DFT results

| Compound | System | Method | Remark | Result |
|---|---|---|---|---|
| the reaction Ti(NH2)F* → Ti(NH)F* + H* on N/Ti-terminated TiN(100) | - | r2SCAN+rVV10//rev-vdW-DF2 | this method puts whole depositions too far uphill | ΔE of reaction with adsorbates at infinite separation 0.59 eV |
| reduced-density amorphous SiO2 | reaction Si-O + HF → Si-F + H-O of one molecule with one Si-O bond, for one 1.61 Å Si–O bond chosen for its low-energy transition state, attacked Si coordinated by 4 O, leaving O by 2 Si, Si–O–Si angle 125° | rev-vdW-DF2 on r2SCAN+rVV10 geometries | the same calculation in r2SCAN+rVV10 missed its lab check on reaction energies; the glass is a bond-switching model | reaction energy relative to the gas-phase molecule and the pristine glass (negative = exothermic) -0.31 eV |
| the reaction H2* + I* → HI* + H* on Al/Sc-terminated Al3Sc(111) | - | r2SCAN+rVV10//rev-vdW-DF2 | not checked against measurements | ΔE of reaction with adsorbates at infinite separation 1.27 eV |
| −3.0% in-plane-strained GaN(10-10) with no spectator adsorbates | reaction H* + H* → H2(g) (recombinative desorption) at two bonded surface atoms (Ga-H and N-H), 1.24 nm² supercell | r2SCAN+rVV10 | not checked against measurements | net reaction energy to the desorbed, separated products 2.01 eV; reaction energy to the adsorbed products, before desorption 1.82 eV; product desorption energy 0.19 eV |
| reaction Si2* → 2 Si* on Ni-terminated δ-Ni2Si(100) (axes b < a < c) | - | RPBE//rev-vdW-DF2 | not checked against measurements; the surface itself rearranges | ΔE of reaction with adsorbates at infinite separation -0.05 eV |
| loss of one H atom from adsorbed Ni(CH2CHCH2)2 to the surface, forming Ni(CH2CHCH2)(CH2CCH2)* and H*, on Si-terminated NiSi2(111) | - | r2SCAN+rVV10//rev-vdW-DF2 | this method puts whole depositions too far uphill | ΔE of reaction with adsorbates at infinite separation 0.10 eV |
| elementary step COH* → OH* + C* on Ti5Si3(0001) with mixed Si/Ti termination | - | RPBE//rev-vdW-DF2 | not checked against measurements; the program warned about an electronic state; its magnetic state may differ from rev-vdW-DF2's | ΔE of reaction with adsorbates at infinite separation -1.96 eV |
| the reaction C2H4* → 2 CH2* on Mo(321) | - | RPBE//rev-vdW-DF2 | not checked against measurements | ΔE of reaction with adsorbates at infinite separation -0.12 eV |